First-principles data

Ta6Mo5Zn [Immm, no. 71] by r2SCAN => reflectance (λ = 450 nm) 53 %, reflectance (λ = 550 nm) 57 %, reflectance (λ = 633 nm) 60 %, reflectance (λ = 650 nm) 60 %
Na3Ba3As2P [P-62m, no. 189] by r²SCAN+rVV10 shifted to the HSE06 gap => long-wavelength refractive index 2.76, clamped-ion dielectric permittivity ε(∞) 7.64, real part of the complex refractive index at 589 nm 3.39, double refraction at long wavelengths 0.008, Δn(589 nm) 0.209, energy at which direct absorption first reaches 1 per micrometre 1.62 eV
CsCmTe4 [P4/nbm, no. 125] by r²SCAN+rVV10 => electric field gradient Vzz at Cs -5.79 ×10²¹ V/m², asymmetry parameter of the electric field gradient at Cs 0.00, absolute value of eQV_zz/h at the cesium nucleus 0.480 MHz, max. NQR freq. (Cs) 0.103 MHz, electric field gradient Vzz at Te 72.2 ×10²¹ V/m², asymmetry parameter of the electric field gradient at Te 0.19
NaPdNp2S4 [Cmcm, no. 63] by r2SCAN => occupied S 3p band centre relative to EF -3.48 eV
Hf3Cu2In3 [P-62m] by r2SCAN => electric field gradient Vzz at Hf 18.1 ×10²¹ V/m², asymmetry parameter of the electric field gradient at Hf 0.45, absolute value of eQV_zz/h at the hafnium nucleus 1475 MHz, max. NQR freq. (Hf) 309 MHz, electric field gradient Vzz at Cu -3.24 ×10²¹ V/m², asymmetry parameter of the electric field gradient at Cu 0.00
Ti9ZnAl2 [P4/mmm] by r2SCAN => electric field gradient Vzz at Zn 0.09 ×10²¹ V/m², asymmetry parameter of the electric field gradient at Zn 0.00, absolute value of eQV_zz/h at the zinc nucleus 0.274 MHz, max. NQR freq. (Zn) 0.082 MHz, electric field gradient Vzz at Al -0.22 ×10²¹ V/m², asymmetry parameter of the electric field gradient at Al 0.00
Mg2Zr3NiIr2Al [Amm2, no. 38] by r2SCAN => density of states at the Fermi level 0.69 per eV per atom
PrRh3B [Pm-3m] by r2SCAN => ε2^inter(3 eV) 16, ε2^inter(5 eV) 10
Ce2IrIn8 [P4/mmm] by r2SCAN => CIE L* 81, CIELAB red-green coordinate a* -1, color parameter b* 4, CIE 1976 a,b chroma 4
Ti4InGaC2 [P-6m2, no. 187] by r2SCAN => formation energy per atom -0.8 eV atom⁻¹
Ta6V3Ni3C2 [Imm2, no. 44] by r2SCAN => density of states at the Fermi level 0.71 per eV per atom
Ra4PbO5 [I4, no. 79] by r2SCAN => electron effective mass 0.77 mₑ